DFT results

Task: estimate the DFT-PBE result for TaScBa2O6 (space group P4/mmm) (-2.4% equibiaxial strain in (001)).
Answer: lattice parameter a 4.032 Å, c lattice constant 8.534 Å, calculated density 7.142 g cm⁻³, mean NN distance 2.163 Å, min. Sc–1NN distance 2.016 Å and distance from scandium to the furthest atom in its first coordination sphere 2.284 Å

Q: What does DFT-PBEsol give for Ge5Si9 (space group Imm2)?
A: The lattice parameter a is 3.902 Å, the length of lattice vector b is 3.903 Å, the c lattice constant is 38.50 Å, the calculated density is 3.489 g cm⁻³, the mean NN distance is 2.380 Å and the min. Ge–1NN distance is 2.394 Å.

Task: estimate the DFT-PBEsol result for Zn2Cd4S3Se3 (space group P3m1).
Answer: lattice parameter a 4.083 Å, c lattice constant 20.26 Å, calculated density 5.185 g cm⁻³ and mean NN distance 2.477 Å

Task: estimate the DFT-PBE result for NiCoSi4 (space group R-3m) (+3% [0001] uniaxial strain).
Answer: lattice parameter a 3.778 Å, c lattice constant 19.23 Å, calculated density 4.819 g cm⁻³, mean NN distance 2.330 Å, min. Ni–1NN distance 2.348 Å and distance from nickel to the furthest atom in its first coordination sphere 2.415 Å